Computed values

Within r2SCAN, the Si–F complex (Si_Ge–F_i) in diamond-cubic Ge (at the measured lattice, charge +1, atom: Ge with 1 F at 1.99 Å and 3 Ge at 2.42 Å, 2.0 Å from the defect) is found to have a net Bader charge on Ge in the ground state of 0.34 e and a defect-induced change in the Bader charge on germanium of 0.34 e.
Within r2SCAN on r2SCAN+rVV10 geometries, a surface Ge atom (bonded to 4 O and 2 F; 1.9 Å below the surface's top heavy atom; one of 6 alike) of rutile GeO2(110) fluorinated to 5.6 bridging and 5.6 terminal F atoms nm⁻² is found to have a net Bader charge of the germanium atom in the ground state of 2.62 e and a Bader charge on Ge in the core-hole state, including the charge of the hole of 2.90 e.